With r2SCAN shifted to the HSE06 gap, we obtain for K2Cd2TeO6 (C2/m, monoclinic) a n(589 nm, E ⊥ ab) of 1.77, an index of refraction for b-polarized light (589 nm) of 1.85 and a n (E ∥ a, λ = 589 nm) of 1.85.
Calculations on La5O4F7 (C2, monoclinic) with r2SCAN shifted to the HSE06 gap yield a n (E ∥ c, λ = 589 nm) of 1.77, an index of refraction for b-polarized light (589 nm) of 1.79 and a n (E ∥ a, λ = 589 nm) of 1.80.
Calculations on K3Tb2ScS6 (C2/m, monoclinic) with r2SCAN+rVV10 shifted to the HSE06 gap yield a n(589 nm, E ⊥ ab) of 2.21, an index of refraction for b-polarized light (589 nm) of 2.36 and a n (E ∥ a, λ = 589 nm) of 2.36.
With r2SCAN shifted to the HSE06 gap, we obtain for Ba3ZnSb2O9 (P-3m1, trigonal) a refractive index perpendicular to the c axis at 589 nm of 2.16 and a n (E ∥ c, λ = 589 nm) of 2.17.
With r2SCAN+rVV10 shifted to the HSE06 gap, we obtain for Tl2PdI2Br4 (C2/m) a principal index of refraction at λ = 589 nm with vibration direction 6° from c of 2.22, an index of refraction for b-polarized light (589 nm) of 2.29 and an index of refraction at 589 nm approximately perpendicular to the bc-plane of 2.13.
With r2SCAN+rVV10 shifted to the HSE06 gap, we obtain for C6H9ClN2O6S (P21) a refractive index at 589 nm in a direction 26° from the a axis of 1.69, an index of refraction for b-polarized light (589 nm) of 1.72 and a principal index of refraction at λ = 589 nm with vibration direction 22° from c of 1.84.
With r2SCAN+rVV10 shifted to the HSE06 gap, we obtain for HgZnSe2 (Pmn21, orthorhombic) a n (E ∥ a, λ = 589 nm) of 2.84, an index of refraction for b-polarized light (589 nm) of 3.00 and a n (E ∥ c, λ = 589 nm) of 2.91.
With r2SCAN+rVV10 shifted to the HSE06 gap, we obtain for C3H7N2O4PS (P21/c) a principal index of refraction at λ = 589 nm with vibration direction 39° from c of 1.51, a refractive index at 589 nm in a direction 36° from the a axis of 1.77 and an index of refraction for b-polarized light (589 nm) of 1.78.
Calculations on CaGaSb (Pnma) with r2SCAN+rVV10 shifted to the HSE06 gap yield a n (E ∥ a, λ = 589 nm) of 4.25, an index of refraction for b-polarized light (589 nm) of 5.20 and a n (E ∥ c, λ = 589 nm) of 4.67.
Calculations on Pb(OH)I (Pnma) with r2SCAN shifted to the HSE06 gap yield a n (E ∥ a, λ = 589 nm) of 2.38, an index of refraction for b-polarized light (589 nm) of 2.42 and a n (E ∥ c, λ = 589 nm) of 2.50.
Calculations on KCrO3Cl (P21/c) with r2SCAN shifted to the HSE06 gap yield a refractive index at 589 nm normal to the bc plane of 1.88, an index of refraction for b-polarized light (589 nm) of 1.94 and a n (E ∥ c, λ = 589 nm) of 1.94.
With r2SCAN shifted to the HSE06 gap, we obtain for SrV2O6 (C2/m, monoclinic) a refractive index (589 nm, nearly ⊥ ab plane) of 2.15, an index of refraction for b-polarized light (589 nm) of 2.22 and a refractive index at 589 nm in a direction 6° from the a axis of 2.35.
Calculations on La3(BO3)S3 (P-1, triclinic) with r2SCAN shifted to the HSE06 gap yield a principal index of refraction at λ = 589 nm with vibration direction 25° from c of 2.34, a refractive index at 589 nm in a direction 27° from the a axis of 2.38 and an index of refraction at 589 nm along a principal axis tilted 17° from b of 2.41.
With r2SCAN shifted to the HSE06 gap with spin–orbit coupling, we obtain for W2MoTe4Se2 (P3m1, trigonal) a refractive index perpendicular to the c axis at 589 nm of 4.57 and a n (E ∥ c, λ = 589 nm) of 3.59.
Calculations on CsYSe4 (P4/nbm, tetragonal) with r2SCAN+rVV10 shifted to the HSE06 gap yield a refractive index perpendicular to the c axis at 589 nm of 3.03 and a n (E ∥ c, λ = 589 nm) of 2.35.
Calculations on AgBiS2 (R-3m, rhombohedral) with r2SCAN shifted to the HSE06 gap with spin–orbit coupling yield a refractive index perpendicular to the c axis at 589 nm of 3.76 and a n (E ∥ c, λ = 589 nm) of 3.50.
Calculations on Sr4TeS3 (R-3m, rhombohedral) with r2SCAN+rVV10 shifted to the HSE06 gap yield a refractive index perpendicular to the c axis at 589 nm of 2.29 and a n (E ∥ c, λ = 589 nm) of 2.28.
With r2SCAN shifted to the HSE06 gap, we obtain for Nd3ReO7 (Cmcm) a n (E ∥ a, λ = 589 nm) of 1.80, an index of refraction for b-polarized light (589 nm) of 2.03 and a n (E ∥ c, λ = 589 nm) of 2.47.
Calculations on KCd2AtO6 (R3, rhombohedral) with r2SCAN shifted to the HSE06 gap yield a refractive index perpendicular to the c axis at 589 nm of 2.19 and a n (E ∥ c, λ = 589 nm) of 2.17.
Calculations on TlFeNpO6 (P-31c) with r2SCAN shifted to the HSE06 gap yield a refractive index perpendicular to the c axis at 589 nm of 2.65 and a n (E ∥ c, λ = 589 nm) of 2.42.
Calculations on TlTbIn2Cl6 (R3, rhombohedral) with r2SCAN+rVV10 shifted to the HSE06 gap yield a refractive index perpendicular to the c axis at 589 nm of 2.08 and a n (E ∥ c, λ = 589 nm) of 2.13.
Calculations on CsCeCo2F8 (R-3, rhombohedral) with r2SCAN+U shifted to the HSE06 gap yield a refractive index perpendicular to the c axis at 589 nm of 1.49 and a n (E ∥ c, λ = 589 nm) of 1.50.
With r2SCAN shifted to the HSE06 gap with spin–orbit coupling, we obtain for CsCuPo (C2/m, monoclinic) a principal index of refraction at λ = 589 nm with vibration direction 32° from c of 2.38, an index of refraction for b-polarized light (589 nm) of 3.02 and a refractive index at 589 nm in a direction 45° from the a axis of 3.03.
Calculations on La3Mo4O16F (P-1, triclinic) with r2SCAN shifted to the HSE06 gap yield a principal refractive index at 589 nm approximately along b* of 1.99, a principal index of refraction at λ = 589 nm with vibration direction 10° from c of 2.06 and a refractive index at 589 nm in a direction 20° from the a axis of 2.07.
With r2SCAN shifted to the HSE06 gap, we obtain for TlNpO3(TeO3) (P1, triclinic) a refractive index at 589 nm in a direction 35° from the a axis of 1.96, a principal index of refraction at λ = 589 nm with vibration direction 53° from c of 2.15 and a principal index of refraction at λ = 589 nm with vibration direction 40° from c of 2.28.
Calculations on LiAgCl2 (P-4m2, tetragonal) with r2SCAN shifted to the HSE06 gap yield a refractive index perpendicular to the c axis at 589 nm of 1.74 and a n (E ∥ c, λ = 589 nm) of 1.76.
With r2SCAN+rVV10 shifted to the HSE06 gap, we obtain for C19H18O2 (Cc, monoclinic) an index of refraction for b-polarized light (589 nm) of 1.75, a principal index of refraction at λ = 589 nm with vibration direction 8° from c of 1.80 and an index of refraction at 589 nm approximately perpendicular to the bc-plane of 2.06.
Calculations on Zr3N4 (R-3m) with r2SCAN shifted to the HSE06 gap yield a refractive index perpendicular to the c axis at 589 nm of 3.35 and a n (E ∥ c, λ = 589 nm) of 3.02. As measured, Zr3N4 (phase not stated) has a refractive index of 3.2.
With r2SCAN+U+rVV10 shifted to the HSE06 gap, we obtain for Ag2MnCl6 (R-3, rhombohedral) a refractive index perpendicular to the c axis at 589 nm of 3.07 and a n (E ∥ c, λ = 589 nm) of 3.15.
Calculations on CrNpCl6 (C2/m, monoclinic) with r2SCAN+U+rVV10 shifted to the HSE06 gap yield a refractive index at 589 nm in a direction 37° from the a axis of 0.10, an index of refraction for b-polarized light (589 nm) of 1.94 and a principal index of refraction at λ = 589 nm with vibration direction 53° from c of 2.07.
With r2SCAN+rVV10 shifted to the HSE06 gap, we obtain for TaHPo2 (R3m, rhombohedral) a refractive index perpendicular to the c axis at 589 nm of 4.76 and a n (E ∥ c, λ = 589 nm) of 4.34.
Calculations on WMoO6 (P21/c) with r2SCAN shifted to the HSE06 gap yield a refractive index at 589 nm in a direction 26° from the a axis of 3.51, a principal index of refraction at λ = 589 nm with vibration direction 61° from c of 3.52 and an index of refraction for b-polarized light (589 nm) of 3.56.